Computed values

r2SCAN+rVV10 on rev-vdW-DF2 geometries gives an ordered monolayer of the carboxylic acid C13H23F3O2 (R-COOH → RCOO* + H*, R = 12,12,12-trifluorododecyl, H* on a surface anion) on clean rutile TiO$_{2}$(110) (remark: not checked against measurements; sensitive to the slab's thickness; a small difference, which magnifies errors) an incremental reaction energy per added molecule (2.61 → 3.49 nm⁻², negative if exothermic) of -2.3 eV.